First-principles data

Calculations on the (010) surface of Mo6Ag (space group Fmmm) (6.6 Å film) with PBEsol yield a density of states within about 0.2 eV of the Fermi energy of 0.974 states/eV per atom. With HSEsol, we obtain for the (110) surface of MoRh2Zn (space group P4/mmm) (3.9 Å film) a density of states within about 0.2 eV of the Fermi energy of 0.660 states/eV per atom. Calculations on the (100) surface of SrRuNiSi2 (space group I-4m2) (6.0 Å film) with r2SCAN yield a density of states within about 0.2 eV of the Fermi energy of 0.446 states/eV per atom. With rVV10, we obtain for a Ru dopant on a Si site in orthorhombic silicon(IV) sulfide (1 of 16 replaced) a calculated highest occupied to lowest unoccupied eigenvalue gap of 0.579 eV. With MACE-MPA-0 (machine-learned potential), we obtain for NaBTiO4 (space group I-4, no. 82) an elastic constant C44 of 27.64 GPa, a Voigt-Reuss-Hill Poisson ratio ν_VRH of 0.246, a polycrystalline longitudinal elastic wave velocity vl of 6.163 km/s, a polycrystalline shear wave velocity of 3.577 km/s and a θD from the mean sound velocity of 500.9 K. With SevenNet-0 (machine-learned potential), we obtain for Al2CuSc3 (space group P4/mmm, no. 123) a G_VRH of 14.63 GPa, a Hill-averaged Young's modulus of 40.61 GPa, an elastic constant C11 of 93.29 GPa, an elastic constant C12 of 70.81 GPa, an elastic constant C13 of 63.38 GPa and an elastic constant C33 of 55.44 GPa. With HSE06, we obtain for a (10-10)-oriented Ni5Ir surface (space group P-62m, no. 189) (film 7.5 angstroms in thickness) (remark: doubtful) a work function Φ of 3.90 eV. With HISS, we obtain for AuPdTi4 (space group P4/mmm, no. 123) a volume of 16.3 Å^3/atom.